Simulation summary

1. rhombohedral PrWN3 (praseodymium tungsten nitride) (R3c): DFT-HSE06 (remark: 4f levels left out) computed minimum vertical gap between the valence and conduction bands 2.38 eV, bandgap calculated with spin–orbit coupling (SOC) 1.99 eV, computed spin-orbit-corrected direct band-gap energy 2.23 eV
2. tetragonal BaSrMnO4 (barium strontium manganese oxide) (I4mm): r2SCAN+U shear modulus of elasticity 67.1 GPa, elastic modulus 169 GPa, transverse contraction ratio 0.26, density 5.92 g/cc, bulk modulus 117 GPa, universal anisotropy index A^U 0.35